First-principles data

the third transition state in the aqueous cleavage of the Zr-O bond of Zr(OH)3-OZr(OH)3 (a cluster model of ZrO2) by H2SO4, 3 further explicit waters, etchant at 1 mol/L, its parts already together, a path on which the metal first binds the new group; at this point: Zr-O breaks / ωB97M-V/SMD//B3LYP-D4 / Wiberg bond order between the central Zr and the leaving O: 0.05 / IAO-derived charge of the zirconium center: 1.81 e / IAO charge q(O) of the leaving atom: -0.69 e
transition state in the aqueous cleavage of the Zr-O bond of Zr(OH)3-OZr(OH)3 (a cluster model of ZrO2) by OH⁻, 3 further explicit waters, etchant at 1 mol/L, hydrolysis; at this point: Zr-O breaks / ωB97M-V/SMD//B3LYP-D4 / Wiberg bond order between the central Zr and the leaving O: 0.07 / IAO-derived charge of the zirconium center: 1.75 e / IAO charge q(O) of the leaving atom: -0.88 e
transition state 2 of the Zr(OH)3-OZr(OH)3 + HF2⁻ reaction in aqueous solution (Zr–O scission, cluster model of ZrO2), 3 further explicit waters, etchant at 1 mol/L, a path on which the metal first binds the new group; at this point: Zr-F forms / ωB97M-V/SMD//B3LYP-D4 / Wiberg bond order between the central Zr and the leaving O: 0.86 / IAO-derived charge of the zirconium center: 1.78 e / IAO charge q(O) of the leaving atom: -0.84 e / Zr-F Wiberg bond order (forming bond): 0.08
transition state in the aqueous cleavage of the Zr-O bond of ZrF3-OZr(OH)3 (a cluster model of ZrO2) by acid hydrolysis with H3O⁺, 3 further explicit waters, etchant at 1 mol/L, hydrolysis; at this point: Zr-O breaks / ωB97M-V/SMD//B3LYP-D4 / Wiberg bond order between the central Zr and the leaving O: 0.06 / IAO-derived charge of the zirconium center: 1.96 e / IAO charge q(O) of the leaving atom: -0.83 e
the first transition state in the aqueous cleavage of the Zr-O bond of Zr(OH)3-OZr(OH)3 (a cluster model of ZrO2) by H2O2 (keeping its O-O bond), 3 further explicit waters, etchant at 1 mol/L, a path on which the metal first binds the new group; at this point: Zr-O forms / ωB97M-V/SMD//B3LYP-D4 / Wiberg bond order between the central Zr and the leaving O: 0.89 / IAO-derived charge of the zirconium center: 1.77 e / IAO charge q(O) of the leaving atom: -0.83 e / Zr-O Wiberg bond order (forming bond): 0.06